Computed values

According to r²SCAN+rVV10, Fr₂AgCl₅ (#107) has a mean electron mass of 6.70 m_e. According to r2SCAN, double perovskite Sr₂LuBiO₆ has a mean electron mass of 0.55 m_e. According to r²SCAN+rVV10, C₁₂H₁₀O₂S₂ (#14) has a mean electron mass of 3.60 m_e. At the r²SCAN+rVV10 level, C10H5FN2 (P-1) shows a mean electron mass of 2.90 m_e. At the r²SCAN+rVV10 level, HgNpCl₅ (#2) shows a mean electron mass of 16.00 m_e. According to r²SCAN+rVV10, CH3O4PZn (R-3) has a mean electron mass of 1.10 m_e. According to r²SCAN+rVV10, Tl₃BiS₃ (#11) has a mean electron mass of 0.38 m_e. According to r2SCAN, tetragonal double perovskite Sr₂CdWO₆ (#87) has a mean electron mass of 3.30 m_e.